Computed values

θ-Al2O3 (C2/m), vacancy of Al next to interstitial H, charge -1, spin 1/2, on the Al site with 4 O at a mean 1.77 Å, about Cs symmetry, nucleus: Al with 4 O at 1.75 to 1.80 Å, 3.13 Å from the atom with the most spin, mean of 2 alike | DD-PBE0 on HSE06 geometries (remark: the isotropic part lacks core polarization) | ²⁷Al Fermi contact coupling A<sub>iso</sub>: -1.08 MHz | ²⁷Al anisotropic hyperfine constant b (A∥ = a + 2b): 0.59 MHz
w-AlN, defect pair of substitutional germanium on the aluminum site and a nitrogen-site vacancy, charge -1, spin 1/2, about Cs symmetry, nucleus: Al with 4 N at 1.86 to 1.90 Å, 5.27 Å from the atom with the most spin, mean of 2 alike | PBEsol on HSE06 geometries (remark: this charge is never the stable one; rough, as it's sensitive to the k-mesh; the isotropic part lacks core polarization) | ²⁷Al Fermi contact coupling A<sub>iso</sub>: 15.9 MHz | ²⁷Al anisotropic hyperfine constant b (A∥ = a + 2b): 1.55 MHz